First-principles data

At the r²SCAN level, cubic AlIrV6 (Pm-3, no. 200) shows a bulk resistivity at room temperature of 69.7 μΩ-cm.

According to r²SCAN, cubic NiZnScMg (F-43m, no. 216) has a bulk resistivity at room temperature of 14.9 μΩ-cm.

At the r²SCAN level, hexagonal RuW2N (P-6m2, no. 187) shows a bulk resistivity at room temperature of 32.5 μΩ-cm.

According to GGA-PBEsol, cubic Zr3TaC4 (Pm-3m, no. 221) (using the TaTi3C4 cell parameters) has a bulk resistivity at room temperature of 9.5 μΩ-cm.

At the r²SCAN level, cubic MoV2Ti (F-43m, no. 216) (remark: doubtful) shows a bulk resistivity at room temperature of 42.9 μΩ-cm.

According to r²SCAN, Ni2SnSb (P-6m2) (+2.4% biaxial strain in the (0001) plane) has a bulk resistivity at room temperature of 7.6 μΩ-cm.

At the r²SCAN level, hexagonal TiZrGe (P-62m, no. 189) shows a bulk resistivity at room temperature of 39.6 μΩ-cm.

At the r²SCAN level, trigonal VMoN (P3m1, no. 156) (using the TiVN cell parameters) shows a bulk resistivity at room temperature of 25.5 μΩ-cm.

According to r²SCAN, tetragonal AgPtRhNb (I-4m2, no. 119) has a bulk resistivity at room temperature of 10.6 μΩ-cm.

At the GGA-PBEsol level, trigonal BaSi2 (P-3m1) (-1.6% uniaxial strain along [11-20]) shows a bulk resistivity at room temperature of 26.6 μΩ-cm.

According to GGA-PBEsol, orthorhombic WTi3 (Immm, no. 71) (remark: doubtful) has a bulk resistivity at room temperature of 59.8 μΩ-cm.

At the r²SCAN level, orthorhombic GaZnCuTi (Pmmm, no. 47) shows a bulk resistivity at room temperature of 19.9 μΩ-cm.

At the r²SCAN level, tetragonal ScCd2Ge (P4/mmm, no. 123) (using the Mg2ScGe cell parameters) shows a bulk resistivity at room temperature of 10.8 μΩ-cm.

At the r²SCAN level, monoclinic Ti3ZrC2 (Pm, no. 6) shows a bulk resistivity at room temperature of 38.0 μΩ-cm.

According to GGA-PBEsol, orthorhombic Ti3Sc (Cmcm, no. 63) has a bulk resistivity at room temperature of 47.1 μΩ-cm.

At the r²SCAN level, tetragonal AlGa2Ta (I-4m2, no. 119) (remark: doubtful) shows a bulk resistivity at room temperature of 26.7 μΩ-cm.

According to GGA-PBEsol, tetragonal CuRu2NbMo2 (P4mm, no. 99) has a bulk resistivity at room temperature of 32.1 μΩ-cm.

At the GGA-PBEsol level, hexagonal Al3RuNb2 (P63/mmc, no. 194) shows a bulk resistivity at room temperature of 41.7 μΩ-cm.

At the GGA-PBEsol level, orthorhombic PdSbSe (Pmn21, no. 31) shows a bulk resistivity at room temperature of 28.9 μΩ-cm.

At the r²SCAN level, cubic Al2CuNi (Fm-3m, no. 225) shows a bulk resistivity at room temperature of 5.3 μΩ-cm.

According to r²SCAN, orthorhombic Mo2GeSi3 (Amm2, no. 38) has a bulk resistivity at room temperature of 17.5 μΩ-cm.

At the GGA-PBEsol level, W2RuCu (Cmmm) shows a bulk resistivity at room temperature of 13.7 μΩ-cm.

At the GGA-PBEsol level, tetragonal IrB (iridium monoboride) (P4/nmm, no. 129) shows a bulk resistivity at room temperature of 14.8 μΩ-cm.

At the r²SCAN level, hexagonal Cu3Mo (P63/mmc, no. 194) (using the MoIr3 cell parameters) shows a bulk resistivity at room temperature of 87.4 μΩ-cm.